Calculated properties

- ordered Cd₀.₄Hg₀.₄Zn₀.₂S in I4̄m2, no. 119, ε_biax = -1% in the (001) plane: DFT-r2SCAN (remark: without LO-TO splitting) highest zone-center phonon 300 cm-1
- NaSbTe₂ in P4mm, no. 99: DFT-r2SCAN volume 32.3 Å³/atom
- Mg3ZnO4 in Cmmm: G0W0+BSE refractive index at 589 nm with excitons 1.843
- TaTiSi in I4/mmm, on the lattice of ZrTiSi: DFT-PBEsol resistivity at 300 K 31.4 μΩ cm
- Co-Ni-Cu compound CoNiCu₄ in P4/mmm, no. 123: DFT (LDA) computed band gap 0.00 eV
- TaNbCN in Pmma, no. 51: OFR2 volume 10.8 Å³/atom
- CoNiGe₂Si₂ in R3̄m, no. 166: DFT (LDA) density of states within about 0.2 eV of the Fermi level 0.216 states/eV per atom
- gallium aluminum arsenide GaAl₂As₃ in P3m1, no. 156, ε_biax = -2% in the (101̄0) plane: PET-MAD-S 1.6 (machine-learned potential) volume 22.3 Å³/atom